Computed values

## SeO$_2$ (Pmc2$_1$, #26)
GAM results
electron effective mass m*: 1.30 m_e

## AsSeI (C2/m, #12)
LDA results
electron effective mass m*: 0.24 m_e

## SF$_6$ (Im$\bar{3}$m, #229), P = 6 GPa
vdW-DF results
electron effective mass m*: 0.89 m_e

## PbNiC$_2$O$_6$ (R$\bar{3}$m, #166), P = 5 GPa
LAK results
remark: doubtful
electron effective mass m*: 1.80 m_e

## Al4ZrGeS10 (Amm2), +1% biaxial strain in the (100) plane, other dimensions held
GLLB-SC results
remark: doubtful
electron effective mass m*: 0.61 m_e

## LiLuCl$_4$ (I4$_1$/a, #88), under biaxial strain of +2.4% in the (100) plane
r²SCAN results
remark: doubtful
electron effective mass m*: 2.93 m_e

## LaYCN$_2$O$_2$ (P3m1, #156)
HSE06 results
electron effective mass m*: 0.84 m_e

## Pb3Zn2CdS3Se3 (Cm)
r²SCAN results
remark: doubtful
electron effective mass m*: 0.96 m_e

## ordered ZnSe$_{0.8}$Te$_{0.2}$ (R3m, #160)
PBEsol results
electron effective mass m*: 0.08 m_e

## SiH4 (I-43m)
LDA results
electron effective mass m*: 0.77 m_e

## SrTiP2O8 (C2/c)
r²SCAN results
remark: doubtful
electron effective mass m*: 3.04 m_e

## NaNbS$_2$ (P$\bar{6}$m2, #187), under biaxial strain of -3% in the (0001) plane
PBEsol results
electron effective mass m*: 0.45 m_e

## La$_2$NiZnO$_6$ (C2/m, #12)
HSE06 results
electron effective mass m*: 0.83 m_e

## C14H18Br2At2N2 (P-1)
LDA results
remark: doubtful
electron effective mass m*: 3.76 m_e

## Se (C2/c, #15), P = 2 GPa
PBEsol+D3 results
remark: doubtful: the gap is so narrow that the bands may be inverted
electron effective mass m*: 0.15 m_e

## InSiGe$_2$C$_3$N (Pm, #6), at the lattice parameters of GaSiGe$_2$C$_3$N
r²SCAN+D3(BJ)-ATM results
electron effective mass m*: 0.37 m_e